DFT results

Calculations on CsAgHfTe3 (space group P21/m) with r²SCAN+rVV10 yield a net magnetic moment of 0.00 μB/atom.
With r²SCAN+rVV10, we obtain for orthorhombic MnVW6Se16 (space group Amm2) a computed band gap of 0.44 eV.
Calculations on the point defect H_i in tetragonal InGaN2 (space group I-42d) with DFT-r2SCAN (remark: may include the filling of a band) yield a binding energy of one added H atom of -1.42 eV.
Calculations on tetragonal AgMg2ScTe4 (space group I-42m) with DFT-r2SCAN yield a shear modulus of 10 GPa and a Young's modulus of 28 GPa.
Calculations on trigonal Zr3Cd2B4 (space group P-3m1) with DFT-r2SCAN yield a shear modulus of 89 GPa and a Young's modulus of 220 GPa.
Calculations on Y7In3N2 (space group Cmmm) with DFT-r2SCAN yield a shear modulus of 52 GPa and a Young's modulus of 128 GPa.
Calculations on cubic Co3Rh12Ga (space group Im-3m) with DFT-r2SCAN yield a bulk modulus of 249 GPa.
With r²SCAN0, we obtain for Ba7Ca16GeBr48 (space group P31m) a net magnetic moment of 0.00 μB/atom.
Calculations on trigonal Sc9Sb3N8 (space group P-3m1) with DFT-r2SCAN yield a net magnetic moment of 0.00 μB/atom.
Calculations on FeSc15O24 (space group R-3) with DFT-r2SCAN yield a computed band gap of 2.10 eV.
Calculations on the (101) surface plane of tetragonal CaAl4 (space group I4/mmm) with DFT-r2SCAN yield a surface energy of 0.85 J/m2.
Calculations on Sr3(BO3)P (space group P63/mmc) with DFT-r2SCAN yield a shear modulus of 41 GPa and a Young's modulus of 101 GPa.
Calculations on the (0001) surface of Ti15S28 (space group P321) with r²SCAN+rVV10 yield a work function of 5.66 eV.
Calculations on the (001) surface plane of monoclinic Zn2ScTe4 (space group C2/m) with r²SCAN+rVV10 yield a work function of 6.21 eV.
With DFT-r2SCAN, we obtain for the (110) surface plane of orthorhombic SrCoGe2 (space group Cmcm) (remark: on (110), nearest to Ge and Sr) a barrier to splitting gaseous NH3 in r2SCAN of 0.19 eV, a transition-state energy for splitting NH3 in r2SCAN of 0.19 eV and an energy of NH3's fragments side by side in r2SCAN of -0.60 eV.
Calculations on trigonal Zr3Tl2N2 (space group P-3m1) with DFT-r2SCAN yield a net magnetic moment of 0.00 μB/atom.